intermetallic CoPd12Zn3 (P4/mmm, No. 123) was studied in r²SCAN + SOC, where its orbital moments (spins along c, Co) equals 0.080 μB and its orbital moments (spins along a, Co) equals 0.081 μB.

La6GeAs3S2 (C2/m) was studied in r²SCAN+rVV10, where its unscreened plasma energy of free electrons equals 2.65 eV, its least unscreened plasma energy over polarisations equals 2.52 eV, its lowest plasmon equals 11.03 eV, its sunlight absorbed by an opaque piece equals 68 %, its daylight through a 10 nm film equals 52 % and its width of hyperbolic range equals 0.00 eV.

Within r2SCAN meta-GGA, Zr8Si (zirconium silicide) (I4/mmm, No. 139) is found to have a permittivity at 633 nm (ε1) of -6.5 and a permittivity at 633 nm (ε2) of 20.

Al4Cr2O9 (aluminum chromium oxide) (P-3c1, No. 165) was studied in HSE06 hybrid DFT, where its sizes of the largest moments within atomic spheres (Cr) equals 2.43 μB.

Cs3TeF (Pm-3m) was studied in r²SCAN+rVV10, where its volume equals 39 Å³/atom.

KTlHg2Cl6 (C2/c) was studied in r²SCAN+rVV10, where its formation energy equals -1.2 eV/atom.

Within r2SCAN meta-GGA, C2S (P21/m, No. 11) is found to have a mean Bader basin volume (Ca) of 12.1 Å³, a mean Bader basin volume (Si) of 2.8 Å³ and a mean Bader basin volume (O) of 16.1 Å³.

Within r²SCAN+rVV10, Li2SnGeBr6 (R3) is found to have a nearest neighbours (Ge–Br) of 2.59 Å, a nearest neighbours (Li–Br) of 2.61 Å and a nearest neighbours (Sn–Br) of 2.79 Å.